First-principles data

Pt(001) bonded to Y2Si2O7(110) | r2SCAN+rVV10 with HSE06 band edges | Schottky barrier height for electrons 3.21 eV
Ti(0001)/ML ZrS3 contact | r2SCAN+rVV10 with HSE06 band edges (remark: the sheet didn't stay whole; this method failed a lab check: a barrier's change between two contacts, against spectra) | Schottky barrier height for electrons -0.0675 eV | Schottky barrier height for holes 2.09 eV
Pnma Co2Si(001) on F-43m GaSb(110) | r2SCAN+rVV10 with HSE06 band edges (remark: this method failed a lab check: a barrier's change between two metals on one substrate) | Schottky barrier height for electrons 0.366 eV | Schottky barrier height for holes 0.249 eV
Fm-3m Co2FeAl(100) on Fm-3m LiCl(100) | r2SCAN+rVV10 with HSE06 band edges (remark: this method failed a lab check: a barrier's change between two metals on one substrate) | Schottky barrier height for electrons 3.25 eV | Schottky barrier height for holes 4.65 eV